the transition state of the gas-phase protolysis Sn(CH3)4 + PH3 → Sn(CH3)3(PH2) + CH4, singlet path / ωB97X-D3(BJ) / breaking tin–carbon bond distance: 2.40 Å / Mayer bond order of the breaking Sn–C bond: 0.52 / breaking hydrogen–phosphorus bond distance: 1.93 Å / Mayer bond order of the breaking H–P bond: 0.42 / incipient Sn–P bond distance: 2.99 Å / MBO(Sn···P) for the bond being formed: 0.33